Simulation summary

Fm$\bar{3}$m ZrN (100)/Fm$\bar{3}$m CaO (100) contact by r2SCAN+rVV10 with HSE06 band edges (remark: this method failed a lab check: a barrier's change between two metals on one substrate) → Schottky barrier height for electrons 0.653 eV, Schottky barrier height for holes 4.66 eV
Im-3m Nb(110) on P-43m Cu3TaS4(110) by r2SCAN+rVV10 with HSE06 band edges (remark: this method failed a lab check: a barrier's change between two metals on one substrate) → Schottky barrier height for electrons 0.940 eV, Schottky barrier height for holes 1.91 eV
Im$\bar{3}$m Ta (110)/Cmcm BaPdS$_{2}$ (110) contact by r2SCAN+rVV10 with HSE06 band edges (remark: this method failed a lab check: a barrier's change between two metals on one substrate) → Schottky barrier height for electrons -0.146 eV, Schottky barrier height for holes 1.35 eV
Cmcm ZrGe$_{2}$ (010)/I4$_{1}$/a SrWO$_{4}$ (001) contact by r2SCAN+rVV10 with HSE06 band edges (remark: this method failed a lab check: a barrier's change between two metals on one substrate) → Schottky barrier height for electrons 1.25 eV, Schottky barrier height for holes 4.70 eV
TaN contact to Cd$_{2}$SeTe (001) by r2SCAN with HSE06 band edges (remark: this method failed a lab check: a barrier's change between two contacts on one III–V crystal; this method failed a lab check: a barrier's change between two nitrides or other such compounds on Si or Ge) → Schottky barrier height for electrons 0.0168 eV, Schottky barrier height for holes 1.08 eV
P6$_{4}$22 TaSi$_{2}$ (10$\bar{1}$0)/Pnnm RuSb$_{2}$ (010) contact by r2SCAN+rVV10 with HSE06 band edges (remark: this method failed a lab check: a barrier's change between two metals on one substrate) → Schottky barrier height for electrons -0.0874 eV, Schottky barrier height for holes 0.609 eV
Cmcm FeAl6(001) on F-43m InP(110) by r2SCAN+rVV10 with HSE06 band edges (remark: this method failed a lab check: a barrier's change between two metals on one substrate) → Schottky barrier height for electrons 0.385 eV, Schottky barrier height for holes 0.997 eV
Pm$\bar{3}$m LaZn (110)/C2/m Zn$_{2}$V$_{2}$O$_{7}$ (110) contact by r2SCAN+rVV10 with HSE06 band edges (remark: this method failed a lab check: a barrier's change between two metals on one substrate) → Schottky barrier height for electrons 0.313 eV, Schottky barrier height for holes 3.14 eV